{"compound": "LiCoNiSi", "space_group": "F-43m", "system": "no spin", "method": "DFT (r2SCAN)", "volumetric mass density [g/cm³]": 6.30, "E_coh per atom [eV per atom]": 4.30, "D(E_F) [per eV per atom]": 0.428}